Computed values

r2SCAN gives an O atom (bonded to 1 In and 3 Ga; 2.67 Å from the defect) at an O vacancy with one H 3.2 Å away (charge -1; as H on metal; the missing O was bonded to 3 Ga; the metals nearest to the vacant site are Ga at 1.6 Å, In at 1.8 Å, Ga at 2.1 Å, Ga at 3.1 Å and Ga at 3.4 Å) in amorphous In-Ga oxide (In:Ga = 1:5) (remark: not checked against measurements; a learned potential made the glass; metals trap two of the electrons, and in HSE06 such forms are almost never as stable as charge +1; without the cell's charged background, about 0.2 eV higher per unit of positive charge; with the core hole its sign may differ) an initial-state O 1s binding energy relative to the average for oxygen in the defect-free film of -0.07 eV and an initial-state O 1s core-level shift (CLS) from the same atom's binding energy in the pristine structure of -0.26 eV.
ωB97X-D3(BJ) gives the metathesis reaction PtHF5 + AlH3 → PtH2F4 + AlH2F in the gas phase a new Pt–H bond length in the first product of 2.15 angstrom, a MBO of the newly formed Pt–H bond in product 1 of 0.00, a Hirshfeld partial charge on the Pt atom of the first product of 0.69 e, a distance between the newly bonded Al and F atoms in the second product of 1.66 angstrom, a Mayer bond order of the second product's new aluminum–fluorine bond of 1.08 and a Hirshfeld atomic charge of Al in the second reaction product of 0.61 e.
HSE06 at r²SCAN's lattice gives a gallium atom occupying an aluminum lattice site next to an interstitial hydrogen atom in wurtzite aluminium nitride (P63mc) (charge -1, Cs symmetry, local vibrational mode: the highest of 3) a ν_harm of 1687 cm-1.
r²SCAN molecular dynamics gives the recoil ejection of AlCl2 from the surface of clean Al(100) surface after addition of 18.9 Cl/nm² (AlCl2 with 2 Al-Cl bonds to the surface given a translational kick straight out along the normal, its Al starting 1.30 Å under the highest atom, in a 1.27 nm² cell at 0 K) (remark: not checked against measurements; may be off, as the trajectory didn't conserve energy well) an estimated final outward KE of escaped AlCl3 following a recoil of 2.353 eV of 0.06 eV.